{"formula": "GaAs", "case": "N-for-As substitution adjacent to a vacancy on the As sublattice, charge -1, atom: As with 4 Ga at 2.43 to 2.54 Å, 3.9 Å from the defect", "xc": "PBEsol ΔSCF on r2SCAN geometries", "remark": "such values missed their lab check; one k-point can split like atoms by about 0.3 eV", "As 3d core-level shift (CLS) referenced to the ideal bulk crystal [eV]": -0.41}